Simulation summary

DFT (r2SCAN) gives KIO3 (R3c, rhombohedral) a crystal density of 4.00 g/cm^3, an E_compound − E_competing phases of -93 meV/atom and a cohesive energy per atom of 3.12 eV/atom. As measured, KIO3 (monoclinic) has a density of 3.93 g/cm³ (305 K). DFT (r2SCAN) predicts that Hf2Zr2Zn3 (P6/mmm, hexagonal) has a crystal density of 9.42 g/cm^3, an E_compound − E_competing phases of 46 meV/atom, a cohesive energy per atom of 4.30 eV/atom and a DOS(E_F) of 0.97 per eV per atom.